GGA-PBEsol predicts that Nb$_{12}$AlGe$_2$Te in Fm-3 has a B$_0$ of 183 GPa. r2SCAN+rVV10 gives NaLi(N3)2 in C2/m a B$_0$ of 35 GPa. r²SCAN gives MgCrN2 in R-3m a B$_0$ of 212 GPa. r²SCAN predicts that CuReN2 in P63/mmc (no spin) has a B$_0$ of 273 GPa. r²SCAN predicts that pyrite-type PtSb$_2$ in Pa-3 has a B$_0$ of 118 GPa. r²SCAN gives antiperovskite Sr$_3$SnO a B$_0$ of 49 GPa. r2SCAN+rVV10 predicts that NaLiZnBr$_4$ in Pna2$_1$ has a B$_0$ of 14 GPa. r2SCAN+rVV10 predicts that Cs$_2$CaSiTe$_4$ in Fddd has a B$_0$ of 11 GPa. r²SCAN gives GdCo$_2$RhB$_2$ in Cmmm a B$_0$ of 207 GPa. r2SCAN+rVV10 predicts that Na2MgH4 in Cmce has a B$_0$ of 32 GPa. GGA-PBEsol gives SrAlSi$_3$ in I4mm a B$_0$ of 72 GPa. r²SCAN gives ThZn$_2$C$_2$ in P-3m1 a B$_0$ of 152 GPa.